First-principles data

1. gas-phase reaction NiCl2(cod) → NiCl(cod) + Cl, cod: 1,5-cyclooctadiene: a collision-limit estimate on CCSD(T)//PBE0-D3(BJ) (remark: not checked against measurements; a ground state's spin is unsure) log10 of an upper bound on the high-pressure rate constant in s⁻¹ (200 °C) -8.3, log10 of an upper bound on the high-pressure rate constant in s⁻¹ (300 °C) -3.9, log10 of an upper bound on the high-pressure rate constant in s⁻¹ (400 °C) -0.9
2. RuAl (Pm-3m), free-standing 0.63 nm thick (110) film, 3 atomic layers, with 7.9 F atoms/nm² adsorbed in an ordered layer on the top face, 300 K, current along [001]: DFT (r2SCAN) (remark: not checked against measurements) ballistic conductance per width (Fermi level shifted by -0.2 eV) 10.5 G₀/nm, ballistic conductance per width (Fermi level shifted by -0.1 eV) 8.69 G₀/nm, ballistic conductance per width (Fermi level shifted by +0.1 eV) 6.66 G₀/nm, ballistic conductance per width (Fermi level shifted by +0.2 eV) 6.67 G₀/nm
3. amorphous Ga2O3, O atom (bonded to 3 Ga; 3.38 Å from the defect) at interstitial H (charge +1; as a hydroxyl; nearest metals Ga at 2.3 Å, Ga at 2.3 Å, Ga at 2.8 Å, Ga at 2.8 Å and Ga at 3.2 Å): LAK on r2SCAN geometries (remark: such values missed their lab check; a learned potential made the glass) quadrupole coupling C_Q of ¹⁷O 5.53 MHz
4. clean Mo(110) surface, inhibitor layer of hexamethyldisilazane (bound by SiMe3(NHSiMe3) → SiC3H10N* + SiC3H9*), 0.7 molecules per nm² in a 1.54 nm² surface cell: r2SCAN+rVV10 fraction of the surface covered by the molecules' van der Waals spheres 0.42, diameter of the widest opening 6.3 Å, mean height of the molecules' top atoms above the surface 5.2 Å
5. isolated neutral He–Ir atom pair, lowest electronic state found, head-on collision, vs. center-of-mass energy: scalar-relativistic ωB97M-V (remark: not checked against measurements) distance of closest approach (at 300 eV) 0.4747 Å, distance of closest approach (at 1000 eV) 0.3015 Å, distance of closest approach (at 3000 eV) 0.1848 Å
6. Hf₅Ir₃ (P6₃/mcm), r2SCAN-optimized geometry: r2SCAN + Boltzmann transport with a constant relaxation time (remark: this method missed its lab check on Hall coefficients for a constant mean free path; so anisotropic that a polycrystal's value can lie far from the mean) ordinary weak-field Hall coefficient at 295 K (negative if electron-like) (field along a) -0.203 ×10⁻¹⁰ m³/C, ordinary weak-field Hall coefficient at 295 K (negative if electron-like) (field along c) -24.2 ×10⁻¹⁰ m³/C, ordinary weak-field Hall coefficient at 295 K (negative if electron-like) (averaged over directions) -8.19 ×10⁻¹⁰ m³/C
7. V_O in a-In-Ga-Zn-O (In:Ga:Zn = 3:1:2), 168-atom cell, configuration 5, Fermi energy at the conduction band edge, ½O₂ reference: DFT (r2SCAN) (remark: a learned potential made the glass; not checked against measurements) lowest formation energy plus long-range migration barrier (charge +2) 2.75 eV
8. beta-N₄Si₃ (P6₃/m), interstitial platinum atom, in the lowest-lying minimum on its diffusion path: DFT (r2SCAN) (remark: not checked against measurements) relaxation volume (charge 0) 3.7 Å³